Computed values

compound & space group & theory & directionally averaged hole effective mass (harmonic mean) [m_e] \\
\hline
CdZn4S5 (cadmium zinc sulfide) & R3m & r²SCAN & 0.586 \\